Computed values

Q: What does HSEsol give for PbSiAs<sub>2</sub> (space group I-42d, #122)?
A: The computed band gap is 0.2 eV.

Q: What does HSE give for W3Pt (space group Pm-3n) (+1% biaxial strain in the (001) plane)?
A: The density of states within about 0.2 eV of the Fermi level is 0.685 states/eV per atom.

Q: What does GGA-PBEsol give for Pb<sub>6</sub>SSe<sub>4</sub>Te (space group P3m1, #156) ((0001) in-plane biaxial strain of -2.4%)?
A: The computed band gap is 0.0 eV.

Task: estimate the r²SCAN result for KLuO<sub>2</sub> (space group P6<sub>3</sub>/mmc, #194) (pressurized to 10 GPa).
Answer: volume 14 Å³ per atom

As measured, Sb2O3 (phase not stated) has a density of 5.75 g/cm³ (pigment, from specific gravity).
Q: What does r²SCAN+D3(BJ) give for Sb<sub>2</sub>O<sub>3</sub> (antimony(III) oxide) (space group C2/m, #12)?
A: The density is 6.362 g/cm³, the mean distance to the nearest neighbour is 2.094 Å, the lattice constant b is 3.260 Å, the β of the conventional cell is 132.8 ° and the mean distance from the O site to its first shell of neighbours is 2.195 Å.

Task: estimate the r²SCAN result for YZn<sub>2</sub>Ga (space group Cmcm, #63).
Answer: energy of formation -0.5 eV per atom

Q: What does GGA-PBEsol give for Cs<sub>3</sub>KAg<sub>2</sub>Sb<sub>2</sub> (space group Pm, #6)?
A: The lowest optical phonon at the zone centre (negative if imaginary) is 36.29 cm⁻¹.

Task: estimate the AM05 result for Hf<sub>2</sub>PtNiSi<sub>4</sub> (space group Pm, #6).
Answer: volume 14 Å³ per atom

Task: estimate the PET-OMAD-S+D3(BJ) (machine-learned potential) result for GeI<sub>3</sub> (space group R-3, #148) ((10-10) in-plane biaxial strain of -3%).
Answer: energy relative to the unstrained cell 6.604 meV/atom and mean in-plane stress, positive in tension -1.028 GPa

Q: What does MACE-MPA-0 (machine-learned potential) give for LaMnTiSi<sub>2</sub> (space group I-4m2, #119)?
A: The energy of formation is -0.6 eV per atom.

Q: What does vdW-DF give for Ti2Ru (space group P-3m1) (remark: doubtful: it includes the strain energy of another functional's geometry)?
A: The energy of formation is -0.5 eV per atom.

Q: What does PET-OMat-S (machine-learned potential) give for La5TiSe4 (space group I4/m) (remark: without LO-TO splitting)?
A: The top optical phonon is 157 cm⁻¹.

Task: estimate the r²SCAN result for Ge5STe4 (space group R-3m).
Answer: energy of formation 0.0 eV per atom

Task: estimate the r²SCAN+D3(BJ) result for PbZn<sub>5</sub>Se<sub>4</sub>Te<sub>2</sub> (space group P3m1, #156).
Answer: computed band gap 0.2 eV

As measured, MnAl6 (Cmcm) has a band gap of 0 eV (metallic, no gap).
Q: What does PBEsol+DMFT give for orthorhombic MnAl<sub>6</sub>?
A: The computed band gap is 0.0 eV.

Q: What does TASK give for Ba<sub>4</sub>PbSeI<sub>2</sub> (space group P2/m, #10)?
A: The computed band gap is 0.6 eV.